First-principles data

[HSE06 (partly with r2SCAN force constants) + T-matrix and Boltzmann transport] GaInZnO4 (space group R3m, rhombohedral), Be dopant on a Zn site, ordered model, neutral, 1e20 defects/cm³ (remark: the same calculation in r2SCAN missed its lab check; the real, disordered material conducts heat much less well): mean phonon-defect scattering rate τ⁻¹ at 1.5 THz from the mass perturbation VM alone = 0.31 ns⁻¹
[HSE06 (partly with r2SCAN force constants) + T-matrix and Boltzmann transport] beta-Ga2O3 (space group C2/m), Pd on Ga's site, octahedral Ga site, charge +1, no free-carrier scattering, 1e20 defects/cm³ (remark: the same calculation in r2SCAN missed its lab check on dopants that give free carriers): mean phonon-defect scattering rate τ⁻¹ at 1.5 THz from the mass perturbation VM alone = 0.14 ns⁻¹, mean phonon-defect scattering rate τ⁻¹ at 2 THz from the mass perturbation VM alone = 0.58 ns⁻¹, mean phonon-defect scattering rate τ⁻¹ at 3 THz from the mass perturbation VM alone = 5.1 ns⁻¹, mean phonon-defect scattering rate τ⁻¹ at 4 THz from the mass perturbation VM alone = 20 ns⁻¹, mean phonon-defect scattering rate τ⁻¹ at 6 THz from the mass perturbation VM alone = 11 ns⁻¹
[HSE06 (partly with r2SCAN force constants) + T-matrix and Boltzmann transport] wurtzite InN (space group P63mc), Hf on In's site, charge +1, no free-carrier scattering, 1e20 defects/cm³ (remark: the same calculation in r2SCAN missed its lab check on dopants that give free carriers): mean phonon-defect scattering rate τ⁻¹ at 0.5 THz from the mass perturbation VM alone = 0.0057 ns⁻¹, mean phonon-defect scattering rate τ⁻¹ at 1 THz from the mass perturbation VM alone = 0.10 ns⁻¹, mean phonon-defect scattering rate τ⁻¹ at 1.5 THz from the mass perturbation VM alone = 0.68 ns⁻¹, mean phonon-defect scattering rate τ⁻¹ at 2 THz from the mass perturbation VM alone = 3.5 ns⁻¹, mean phonon-defect scattering rate τ⁻¹ at 3 THz from the mass perturbation VM alone = 20 ns⁻¹, mean phonon-defect scattering rate τ⁻¹ at 4 THz from the mass perturbation VM alone = 14 ns⁻¹
[PBEsol (partly with r2SCAN force constants) + T-matrix and Boltzmann transport] ZnTe (space group F-43m, cubic), Al dopant on a Zn site, charge +1, no free-carrier scattering, 1e20 defects/cm³ (remark: the same calculation in r2SCAN missed its lab check on dopants that give free carriers): mean phonon-defect scattering rate τ⁻¹ at 0.5 THz from the mass perturbation VM alone = 0.0090 ns⁻¹, mean phonon-defect scattering rate τ⁻¹ at 1 THz from the mass perturbation VM alone = 0.23 ns⁻¹, mean phonon-defect scattering rate τ⁻¹ at 1.5 THz from the mass perturbation VM alone = 3.3 ns⁻¹, mean phonon-defect scattering rate τ⁻¹ at 2 THz from the mass perturbation VM alone = 8.9 ns⁻¹